| Formula | Space group | System | Functional | Remark | Result |
|---|---|---|---|---|---|
| GaAs (gallium arsenide) | F-43m | Ga-site Mn at a perfect (undissociated) screw dislocation, Burgers vector 1/2⟨110⟩, line along ⟨110⟩, core structure: glide set, reconstructed with a double period, one defect per 16.0 Å of line | r2SCAN | this method missed its lab check in Si | binding energy to the dislocation (positive if they attract, Fermi level 0.14 eV above the valence band) 0.65 eV; binding energy to the dislocation (positive if they attract, Fermi level 0.79 eV above the valence band) 0.47 eV |
| SiC | F-43m | Ge on Si's site at the Si core of the 90° Shockley partial, Burgers vector 1/6⟨112⟩, line along ⟨110⟩, glide plane (111), core structure: glide set, with the double-period reconstruction, one defect per 12.3 Å of line | r2SCAN | this method missed its lab check in Si | binding energy to the dislocation (positive if they attract, Fermi level 0.52 eV above the valence band) 0.30 eV; binding energy to the dislocation (positive if they attract, Fermi level 1.72 eV above the valence band) 0.30 eV |
| Si (silicon) | Fd-3m | K_i at the core of the vacancy-type Frank partial dislocation, Burgers vector 1/3⟨111⟩, line along ⟨110⟩, fault plane (111), core structure: 5/7 ring, with every atom fourfold, one defect per 15.4 Å of line | HSE06 on r²SCAN geometries | the same calculation in r2SCAN missed its lab check | binding energy to the dislocation (positive if they attract, Fermi level 0.17 eV above the valence band) 4.19 eV; binding energy to the dislocation (positive if they attract, Fermi level 0.92 eV above the valence band) 4.10 eV |
| InP (indium phosphide) | F-43m | Sn_In at the In core of the 30° Shockley partial dislocation, Burgers vector 1/6⟨112⟩, line along ⟨110⟩, glide plane (111), core structure: glide set, with its core atoms paired along the line, one defect per 16.7 Å of line | HSE06 on r²SCAN geometries | the same calculation in r2SCAN missed its lab check in Si; includes the potential of a charged line, which depends on the cell | binding energy to the dislocation (positive if they attract, Fermi level 0.83 eV above the valence band) 0.75 eV; binding energy to the dislocation (positive if they attract, Fermi level 1.33 eV above the valence band) 0.75 eV |
| Ge (germanium) | Fd-3m | Ge-site Pb impurity at the 30-degree Shockley partial dislocation, Burgers vector 1/6⟨112⟩, line along ⟨110⟩, glide plane (111), core structure: glide set, with its core atoms paired along the line, one defect per 16.1 Å of line | dielectric-dependent r²SCAN hybrid on r²SCAN geometries | the same calculation in r2SCAN missed its lab check in Si; an electronic state is unsure | binding energy to the dislocation (positive if they attract, charge 0) 0.35 eV |